Calculated properties

formula	case	functional	remark	result
Ge(110), with one H on each top Ge atom	etch step (*Ge)(*GeH)GeF2 + HCl(g) → (*GeH)GeClF2 + *GeH (HCl breaking the Ge-Ge back bond; once the site has reacted with 1 HF), 1.36 nm² cell	rev-vdW-DF2//r²SCAN+rVV10	r2SCAN+rVV10 missed its lab check on barriers	reaction barrier measured from the adsorbed initial state 1.59 eV; E<sub>TS</sub> (relative to separated reactants) 1.34 eV; reverse barrier 1.97 eV
alpha-cristobalite SiO<sub>2</sub> (101) surface, single silanol coverage 4.9 /nm²	reaction O-Sb(NMe2)2* + H2O → O-Sb(NMe2)(OH)* + HNMe2 (co-reactant's ligand exchange; following O-H* + Sb(NMe2)3 → O-Sb(NMe2)2* + HNMe2; the grafted Sb is bonded to one O of the surface), lateral cell area of 1.63 nm²	r²SCAN+rVV10	this method missed its lab check on barriers; a higher saddle may lie on the way; the saddle covers only a later part of the step	activation energy with respect to the adsorbed reactant 0.33 eV; TS energy vs. separated reactants -0.38 eV